{"compound": "H⁻ + AlI⁺ ion-pair channel of gas-phase AlHI under electron impact", "method": "r2SCAN-D4//ωB97X-D3(BJ)", "remark": "not checked against measurements", "thermochemical threshold at 0 K [eV]": 9.63}
{"compound": "gaseous SeH(SH)", "system": "name: hydrido(sulfanyl)selenium", "method": "B2GP-PLYP-D3(BJ)//ωB97X-D3(BJ)", "remark": "not checked against measurements", "IP_vert [eV]": 9.52, "IE_ad [eV]": 8.69, "adiabatic electron affinity [eV]": 0.92, "negative-ion vertical detachment energy [eV]": 2.13}
{"compound": "polar orthorhombic (Pca21) HfO2", "system": "cell relaxed to zero stress", "method": "PBEsol", "remark": "not checked against measurements", "K_VRH [GPa]": 222, "GH [GPa]": 114}
{"compound": "aqueous cleavage of the P-O bond of PO(OH)2-OSi(OH)3 (a cluster model of phosphosilicate glass) by water (helped by H3PO4)", "system": "3 additional explicit water molecules, 1 M etchant, associative mechanism", "method": "ωB97M-V/SMD//B3LYP-D4", "remark": "this method missed its lab check", "free energy of activation ΔG_act (25 °C, max. rise from reactants or any prior minimum) [kJ mol⁻¹]": 97.5, "per-bond log10 TST rate (rate in s⁻¹) for 1 M etchant at T = 25 °C": -4.3, "log10 k_Eyring (second order, per bond, k in L mol⁻¹ s⁻¹, dilute limit, 25 °C)": -4.3}
{"compound": "adsorbate-free Cu2O(111)", "system": "ordered monolayer of the sulfonic acid C18H38O3S (R-SO3H → RSO3* + H*, R = octadecyl, H* on a surface anion), Γ = 3.23 molecules nm⁻², 1/cell", "method": "rev-vdW-DF2", "remark": "not checked against measurements; a non-stoichiometric surface may be more stable; includes a rearrangement of the surface", "monolayer formation energy per molecule from the uncoated substrate and the vapor (negative values favorable) [eV]": -3.44, "areal reaction energy ΔE/A (uncoated surface and gas as reference, ΔE < 0 favorable) [eV/nm²]": -11.1}
{"compound": "an isolated pair of neutral Br and Xe atoms", "system": "lowest electronic state found, positive if the Xe end is positive", "method": "scalar-relativistic r2SCAN", "dipole moment with the atoms 0.3 Å apart [D]": -2.49, "dipole moment with the atoms 0.35 Å apart [D]": -1.29, "dipole moment with the atoms 0.4 Å apart [D]": -1.51, "dipole moment with the atoms 0.45 Å apart [D]": -2.38, "dipole moment with the atoms 0.5 Å apart [D]": -1.01, "dipole moment with the atoms 0.6 Å apart [D]": -0.69}
{"compound": "surface obtained by adsorbing 3.4 HBr per nm² on bare a-InGaZnO4", "system": "1.16 nm² surface cell", "method": "r2SCAN+rVV10", "remark": "a rebuilt layer, which a real surface needn't reach; from a provisional projection; one patch of a glass that a learned potential made", "mean ICOHP of the intact back bonds to Ga, In, Zn before the modification (surface O bonded to 1 H of the added atoms) [eV]": -5.16, "mean ICOHP of the intact back bonds to Ga, In, Zn after the modification (surface O bonded to 1 H of the added atoms) [eV]": -3.69}
{"compound": "TiN(100) (clean surface)", "system": "MoCl5 adsorbed on a full inhibitor layer of HCOOH (bound by HCOOH → CHO2* + ½ H2; 5.6 per nm²), 1.78 nm² supercell", "method": "rev-vdW-DF2//r2SCAN+rVV10", "remark": "not checked against measurements; the adsorbed precursor is ionized, so this holds only at about one per cell", "molecular adsorption energy (negative if bound) [eV]": -1.12}
{"compound": "zinc-blende GaP", "space_group": "F-43m", "system": "Y on Ga's site, neutral, 1e20 defects/cm³", "method": "r2SCAN + T-matrix and Boltzmann transport", "remark": "this method missed its lab check", "lattice thermal conductivity at 300 K with defect scattering from the mass difference only [W m⁻¹ K⁻¹]": 90.3, "lattice thermal conductivity κL at 300 K including only the force-constant perturbation of the defect [W m⁻¹ K⁻¹]": 34.3}
{"compound": "gaseous GeH2(OMe2)", "method": "PBE0-D3(BJ)", "distance from the central Ge to the ligand H atom [Å]": 1.599, "distance from the central Ge to the ligand O atom [Å]": 2.166, "IAO atomic charge at the Ge center [e]": 0.07, "QTAIM atomic charge q(Ge) at the central atom [e]": 0.80}
{"compound": "clean W(110)", "system": "C atom (in C2H6N; bonded to 3 H and N; one of 2 alike) of the adsorbed product of the step SiMe3* → SiMe2* + Me* (earlier: SiMe3(NMe2) dissociates at its bond to NMe2), θ = 0.88 nm⁻²", "method": "r2SCAN on r2SCAN+rVV10 geometries", "remark": "the product may have lower forms", "ground-state q_Bader(C) [e]": 0.32, "Bader charge on C in the core-hole state, including the charge of the hole [e]": -0.77, "Bader electrons gained by the adsorbate upon core-hole creation (overestimates the charge transfer)": 0.55}
{"compound": "CH3CHCHC_ads on rhodium (111)", "method": "rev-vdW-DF2", "d(C_ads–Rh_surf), shortest [Å]": 1.96, "maximum C–C bond distance in the adsorbate [Å]": 1.51, "maximum C–H bond distance in the adsorbate [Å]": 1.11}
{"compound": "HF-induced splitting of Ge(SiH3)2(OH)-SiH3 (SiGe model cluster) at its Ge–Si bond under aqueous conditions", "system": "extra explicit H2O: 3, etchant: 1 mol/L, pathway: direct, no adduct", "method": "r2SCAN-D4/SMD//B3LYP-D4", "remark": "this method missed its lab check", "G_rel of the reactant complex (RC) at 25 °C, with the infinitely separated reactants set to zero [kJ mol⁻¹]": 14.9, "ΔG(TS) vs. isolated reactants at 25 °C (Ge–F formation, Ge–Si scission, 2 H transfers) [kJ mol⁻¹]": 150.0, "Gibbs free energy change from the separated reactants to the product complex at 25 °C [kJ mol⁻¹]": 0.5}
{"compound": "gas-phase reaction [CH3][N]1[SiH]2[N]([CH3])[C]12[CH3] → [CH3][N]1[Si]2[N]([CH3])[C]12[CH3] + H", "method": "r2SCAN-D4//PBE0-D3(BJ)", "remark": "not checked against measurements", "298 K enthalpy of reaction [kJ mol⁻¹]": 288.8}
{"compound": "Si3Ge (P-4m2) with In on 1.04% of the Si sites (3.8×10²⁰ cm⁻³)", "system": "ordered alloy, periodic array of neutral dopants, site beside 2 Si and 2 Ge, at the undoped r2SCAN lattice, site symmetry mm2, no spin-orbit coupling", "method": "r2SCAN", "remark": "the same calculation in HSE06 missed its lab check; another form is close in energy, and other methods may prefer it", "computed Eg(charged) − Eg(neutral) for the undoped host with as many holes in jellium [eV]": 0.008, "hole optical effective mass (undoped host, same hole concentration, jellium background) [m_e]": 0.324, "unscreened ħω_p (undoped host, same hole concentration in jellium) [eV]": 1.27}
{"compound": "reaction WCl5(NH2)(g) + e⁻ → WCl5⁺(g) + NH2(g) + 2e⁻", "method": "B2GP-PLYP-D3(BJ)//ωB97X-D3(BJ)", "remark": "not checked against measurements", "thermochemical threshold at 0 K [eV]": 10.87}